Calculated properties

bare (010) surface of NiSi (space group Pnma, b < a and b < c), surface Si atom (bonded to H, 4 Ni and Si; 0.1 Å below the adsorbate-free surface's top heavy atom) beside intact adsorbed SiH3Cl, coverage 0.89 per nm² | r2SCAN ΔSCF on r2SCAN+rVV10 geometries (remark: its lab check passed, but had no case like this; the thin slab distorts; the surface is metastable, as it has a lower form; partly dissociated, with a bond stretched by over 18%; at best metastable, as a reacted form is lower) | Si 2p3/2 binding energy (referenced to the Fermi level, calibrated to one measured line): 99.60 eV | ΔBE(Si 2p3/2) vs. the substrate peak: 0.03 eV | Si 2p3/2 CLS in the initial-state approximation, relative to the substrate peak: 0.05 eV | final-state (screening) contribution to the Si 2p3/2 binding energy shift from the substrate line: -0.02 eV
Zn-doped monoclinic Hf₀.₅Zr₀.₅O₂ (P21/c) with Zn on 6.25% of cation sites and charge-compensating vacancies on 3.12% of O sites, stress-free, one quasi-random Hf15Zr15Zn2O62 cell | HSE06 on r2SCAN+rVV10 geometries (remark: not checked against measurements) | theoretical electronic band gap (counting any defect levels): 5.08 eV
C adatom on a freestanding h-BN monolayer | HSE06 hybrid DFT (remark: a charge is only barely stable; such values missed their lab check) | (-2/-1) charge transition level above the VBM: 5.63 eV | defect level ε(-1/-2) with respect to the vacuum level: -0.94 eV
trigonal Al₃Pd₂ (space group P3̄m1), aluminum atoms randomly occupying palladium lattice sites, 6.0 per 100 lattice sites, or 15% of the Pd sites | DFT (PBEsol) | Fermi-level DOS per atom: 0.22 states/(eV atom)
gaseous Si(SiH3)2, name: bis(silyl)silicon | ωB97M-V//ωB97X-D3(BJ) | Si 3p contribution to the orbital occupied by the extra electron at the optimized anion geometry: 86 % | H 1s contribution to the orbital occupied by the extra electron at the optimized anion geometry: 11 % | √⟨r²⟩ of the excess-electron orbital at the anion's equilibrium structure: 2.0 Å
gas-phase reaction YPh3 → YPh2 + Ph | CCSD(T)//PBE0-D3(BJ) (remark: not checked against measurements) | ΔH_diss(298 K) of the bond: 340.3 kJ/mol
amorphous In-Ga-Zn oxide (In:Ga:Zn = 2:1:2), Ga atom (bonded to 4 O; 3.63 Å from the defect) at an O vacancy (charge +2; the missing O was bonded to 3 In; nearest metals In at 2.2 Å, In at 2.9 Å, In at 3.0 Å, Zn at 3.1 Å and Ga at 3.6 Å) | LAK on r2SCAN geometries (remark: such values missed their lab check; a learned potential made the glass) | ⁷¹Ga quadrupole coupling constant (C_Q): 16.3 MHz
[CuI(H₂O)₃] in water, distorted tetrahedral, singlet | ωB97M-V/SMD//B3LYP-D4 with no outer waters | HOMO level: -8.079 eV | LUMO energy level (E_LUMO, potentially a diffuse state): 0.544 eV | Gibbs energy of solvation in a continuum solvent: -114.0 kJ/mol | net dipole moment: 11.09 D
4H-SiC (space group P63mc), Al on Si's site next to interstitial C, 4H polytype, charge -1, Cs symmetry, local vibrational mode: the highest of 2, mainly a stretch of C-C | r2SCAN meta-GGA | change in harmonic wavenumber when the defect's carbon-12 atom is replaced by carbon-13: -29.8 cm^-1 | harmonic isotope shift ν(¹³C) − ν(¹²C) for one C neighbor 1.35 Å from the defect's C: -29.8 cm^-1
tetragonal hafnium(IV) silicate (HfSiO₄) (space group I4₁/amd), N_O-Hᵢ associate, charge +1, spin 1/2, about C1 symmetry, nucleus: Si with 3 O at 1.60 to 1.61 Å and 1 N at 1.75 Å, 1.75 Å from the atom with the most spin | DD-PBE0 on HSE06 geometries (remark: this charge is never the stable one) | site spin magnetisation (Voronoi-cell integration): -0.002 electrons
hydroxylated m-HfO₂(1̄11) with terminal and bridging OH coverages of 2.3 and 2.3 nm⁻², surface Hf atom (bonded to 6 O, and to Cl of the adsorbate; 1.9 Å below the adsorbate-free surface's top heavy atom; one of 2 alike) beside intact adsorbed MoOCl4, coverage 0.76 per nm² | r2SCAN ΔSCF on r2SCAN+rVV10 geometries (remark: its lab check passed, but had no case like this; partly dissociated, with a bond stretched by over 18%; its calibration, in a metal, may not carry over; a bond of the surface opens; less sure for a transition metal in a compound) | binding energy Eb of the hafnium 4f7/2 level with respect to the vacuum level of the surface without adsorbates (calibrated to one measured line): 21.26 eV
a-InGaZnO₄ model prepared by cooling at 270 K/ps, Zn atom (bonded to 4 O; 3.61 Å from the defect) at interstitial H (charge -1; as H on metal; nearest metals Ga at 1.6 Å, Ga at 2.0 Å, In at 2.6 Å, Zn at 3.5 Å and Zn at 3.5 Å) | r2SCAN meta-GGA (remark: not checked against measurements; a learned potential made the glass; usually not the lowest form at this charge; without the cell's charged background, about 0.2 eV higher per unit of positive charge; with the core hole its sign may differ) | initial-state Zn 1s binding energy relative to the average for zinc in the defect-free film: -0.44 eV | Zn 1s binding energy shift without final-state effects, relative to the same atom in the absence of the defect: -0.11 eV